| crystal | symmetry | case | method | near-Fermi-level density of states (DOS, window half-width ≈ 0.2 eV) [states/eV per atom] | total energy per atom referenced to zero strain [meV atom⁻¹] | axial stress under uniaxial loading (tensile positive) [GPa] |
|---|---|---|---|---|---|---|
| HgCu₄ | I4/m | +1% uniaxial strain along [110] | PBEsol | 0.286 | 0.239 | 0.727 |